## 4H-SiC (P63mc), Ga on Si's site next to interstitial O, 4H polytype, charge 0, spin 1/2, on the quasi-cubic site of Si, about Cs symmetry, nucleus: C with 1 O at 1.35 Å and 2 Si at 1.81 Å, with the most spin
HSE06 results
isotropic ¹³C hyperfine coupling a: 79.8 MHz
axial ¹³C hyperfine coupling b (A∥ = a + 2b): 66.6 MHz
net spin on the atom (in its Voronoi cell): 0.662 electrons
net s spin on the atom (in its PAW sphere): 0.023 electrons
net p spin on the atom (in its PAW sphere): 0.354 electrons